Task: estimate the r2SCAN+rVV10 result for AlI3 on the hydroxylated (0001) face of alpha-phase Al2O3 bearing 15.3 bridging OH nm⁻² (non-dissociative adsorption, θ = 0.73 nm⁻²).
Answer: adsorption-induced deformation energy of the surface 2.06 eV, ΔE_def of the adsorbate 2.74 eV, E_int between the deformed adsorbate and surface -7.82 eV, nonlocal vdW term of the adsorption energy -0.60 eV, ΔZPVE upon adsorption 0.02 eV and highest-frequency harmonic mode of the adsorbate 475 cm^-1

Q: What does r2SCAN+rVV10 give for BuNH2 adsorbed on TiN(111), with a full layer of O in the places of the next N (non-dissociative adsorption, θ = 1.08 nm⁻²) (remark: an idealized termination; a bond of the surface opens)?
A: The adsorption-induced deformation energy of the surface is 1.40 eV, the ΔE_def of the adsorbate is 0.09 eV, the E_int between the deformed adsorbate and surface is -2.62 eV and the nonlocal vdW term of the adsorption energy is -0.32 eV.

Q: What does r2SCAN+rVV10 give for ZrF4 adsorbed on the α-cristobalite SiO2 (101) surface (4.9 single silanols nm⁻²) (non-dissociative adsorption, θ = 0.61 nm⁻²)?
A: The adsorption-induced deformation energy of the surface is 0.43 eV, the ΔE_def of the adsorbate is 0.62 eV, the E_int between the deformed adsorbate and surface is -2.66 eV, the nonlocal vdW term of the adsorption energy is -0.23 eV, the ΔZPVE upon adsorption is 0.03 eV and the highest-frequency harmonic mode of the adsorbate is 691 cm^-1.

Q: What does r2SCAN+rVV10 give for (1,3-cyclohexadiene)(methylcyclopentadienyl)iridium adsorbed on Ir(111), with a quarter layer of O in fcc hollows (2×2) (non-dissociative adsorption, θ = 0.98 nm⁻²)?
A: The adsorption-induced deformation energy of the surface is 0.15 eV, the ΔE_def of the adsorbate is 1.59 eV, the E_int between the deformed adsorbate and surface is -3.28 eV and the nonlocal vdW term of the adsorption energy is -0.97 eV.

Q: What does r2SCAN+rVV10 give for CH4 on hydroxylated monoclinic HfO2(001) with 7.6 bridging OH per nm² (non-dissociative adsorption, θ = 0.95 nm⁻²)?
A: The adsorption-induced deformation energy of the surface is 0.00 eV, the ΔE_def of the adsorbate is 0.00 eV, the E_int between the deformed adsorbate and surface is -0.24 eV, the nonlocal vdW term of the adsorption energy is -0.13 eV, the ΔZPVE upon adsorption is 0.03 eV and the highest-frequency harmonic mode of the adsorbate is 3148 cm^-1.

Task: estimate the r2SCAN+rVV10 result for Ru(acac)3 precursor on bare W(110) (non-dissociative adsorption, θ = 0.67 nm⁻²) (remark: partly dissociated, with a bond stretched by over 18%; at best metastable, as a reacted form is lower in r2SCAN+rVV10).
Answer: adsorption-induced deformation energy of the surface 0.78 eV, ΔE_def of the adsorbate 9.32 eV, E_int between the deformed adsorbate and surface -16.70 eV and nonlocal vdW term of the adsorption energy -1.94 eV

Q: What does r2SCAN+rVV10 give for NH3 adsorbed on a free monolayer of MoSe2 (coverage 0.66 per nm², intact)?
A: The adsorption-induced deformation energy of the surface is 0.00 eV, the ΔE_def of the adsorbate is 0.00 eV, the E_int between the deformed adsorbate and surface is -0.17 eV, the nonlocal vdW term of the adsorption energy is -0.10 eV, the ΔZPVE upon adsorption is 0.02 eV and the highest-frequency harmonic mode of the adsorbate is 3587 cm^-1.

Task: estimate the r2SCAN+rVV10 result for adsorbed H atom on the bare (0001) surface of titanium (surface concentration 0.84E14 cm-2) (remark: the slab's magnetism is unchecked; the slab's magnetism is probably much exaggerated).
Answer: adsorption-induced deformation energy of the surface 0.02 eV, E_int between the deformed adsorbate and surface -3.56 eV, nonlocal vdW term of the adsorption energy -0.03 eV, ΔZPVE upon adsorption 0.18 eV and highest-frequency harmonic mode of the adsorbate 993 cm^-1